{"formula": "Si(110), with one H on each top Si atom, then modified (added HF: 2.4 per nm²)", "case": "recoil ejection of SiF3 from the surface, kick along the outward normal to the group SiF3 as a whole, which has 1 Si-Si bond to the surface and whose Si lies 0.95 Å below the highest atom, 1.25 nm² cell at 0 K", "xc": "r2SCAN molecular dynamics", "remark": "not checked against measurements", "outward kinetic energy left to the SiF3 once it has escaped (estimated after a recoil of 5.433 eV) [eV]": 0.57, "outward kinetic energy left to the SiF3 once it has escaped (estimated after a recoil of 5.796 eV) [eV]": 1.16}